r²SCAN+rVV10 predicts that acetylacetone (enol) adsorbed on bare Si(100), with buckled dimers (p(2×2)) (coverage 0.85 per nm², intact) (remark: at best metastable, as a reacted form is lower in r2SCAN+rVV10) has a sum of the net atomic Bader charges over the adsorbate of -1.43 e and an adsorption-induced vacuum level shift of -0.44 eV.
r²SCAN+rVV10 predicts that EtOH adsorbed on fluorinated rutile TiO2(110), with 5.2 terminal F and 5.2 bridging F per nm² (coverage 0.87 per nm², intact) (remark: the surface is metastable, as it has a lower form) has a sum of the net atomic Bader charges over the adsorbate of 0.17 e and an adsorption-induced vacuum level shift of -0.94 eV.
rev-vdW-DF2 gives W(CH3)3 adsorbed on Si-terminated tetragonal WSi2(112) (remark: some starts fell apart, so it may be short-lived) a Bader net charge Q_ads of -0.37 e, an adsorption-induced work function change at a coverage of one adsorbate per 1.24 nm² of -0.38 eV and a top harmonic vibrational frequency of the adsorbed species of 3016 1/cm.
rev-vdW-DF2 predicts that CH₃CH₂C(O)CHCCC_ads on iridium (211) has a Bader net charge Q_ads of -0.83 e, an adsorption-induced work function change at a coverage of one adsorbate per 1.09 nm² of -0.80 eV and a top harmonic vibrational frequency of the adsorbed species of 3058 1/cm.
r²SCAN+rVV10 predicts that acetylacetone (enol) adsorbed on bare cubic TaN(100), distorted (coverage 0.65 per nm², intact) (remark: the thin slab distorts; the surface is metastable, as it has a lower form; at best metastable, as a reacted form is lower in r2SCAN+rVV10) has a sum of the net atomic Bader charges over the adsorbate of -1.18 e and a ΔΦ of -0.09 eV.
r²SCAN+rVV10 predicts that SiMe3F adsorbed on fluorinated monoclinic HfO2(-111), with 18.3 F per nm² (coverage 0.76 per nm², intact) (remark: the surface is metastable, as it has a lower form; a bond of the surface opens) has a sum of the net atomic Bader charges over the adsorbate of 0.08 e and an adsorption-induced vacuum level shift of -0.82 eV.
rev-vdW-DF2 gives SiH_ads on ruthenium (101̄5) a Bader net charge Q_ads of 0.21 e, an adsorption-induced work function change at a coverage of one adsorbate per 1.35 nm² of 0.01 eV and a top harmonic vibrational frequency of the adsorbed species of 1354 1/cm.
r²SCAN+rVV10 predicts that tricarbonyl(2,3-dimethylbutadiene)ruthenium adsorbed on bare β-Mo2N(001) (coverage 0.69 per nm², intact) (remark: partly dissociated, with a bond stretched by over 18%; the surface is metastable, as it has a lower form) has a sum of the net atomic Bader charges over the adsorbate of -2.56 e and a ΔΦ of 0.23 eV.
r²SCAN+rVV10 predicts that CoCp2 adsorbed on hydroxylated hexagonal La2O3(0001), with 10.0 OH per nm² (coverage 0.83 per nm², intact) (remark: one of several forms of this termination; the surface is metastable, as it has a lower form) has a sum of the net atomic Bader charges over the adsorbate of -0.02 e, an adsorption-induced vacuum level shift of -0.11 eV and an unsigned net spin moment of the adsorbate by Hirshfeld population analysis of 0.98 μ_B.
rev-vdW-DF2 gives Hf(HCl)NCl3 adsorbed on Hf/N-terminated HfN(100) (remark: the program warned about an electronic state) a Bader net charge Q_ads of -1.45 e, an adsorption-induced work function change at a coverage of one adsorbate per 1.03 nm² of 0.74 eV and a top harmonic vibrational frequency of the adsorbed species of 2609 1/cm.
rev-vdW-DF2 gives SiIN(CH₃)₂ on Si-terminated hexagonal MoSi₂(101̄1) a Bader net charge Q_ads of -0.43 e, an adsorption-induced work function change at a coverage of one adsorbate per 1.07 nm² of -0.64 eV and a top harmonic vibrational frequency of the adsorbed species of 3026 1/cm.
r²SCAN+rVV10 gives hexafluorobutadiene adsorbed on bare α-Al2O3(0001) (coverage 0.73 per nm², intact) a sum of the net atomic Bader charges over the adsorbate of -0.35 e and an adsorption-induced vacuum level shift of 0.87 eV.